Calculations on the reaction Ti(C6H6)2* → Ti(cyclo[CCHCHCHCHCH])(C6H6)* + H* on Si/Ti-terminated C54-TiSi2(131) (axes a < b < c) with r2SCAN+rVV10//rev-vdW-DF2 (remark: this method puts whole depositions too far uphill) yield a reaction energy (each species adsorbed separately) of -1.58 eV.

With HSE06 (relaxed in HSE06), we obtain for amorphous indium gallium zinc oxide (In:Ga:Zn = 2:1:2 in atomic ratio) with interstitial oxygen (at a site where it rests at charge 0 as a peroxide ion, with O bonded to Zn at 1.95 Å, In at 2.14 Å, and O bonded to In at 2.17 Å, In at 2.34 Å, Fermi level at the conduction band minimum, against ½O2) (remark: a learned potential made the glass; not checked against measurements, and a related check on crystals missed; one site in one model) a formation energy (charge -1) of 0.62 eV and a formation energy (charge -2) of -0.43 eV.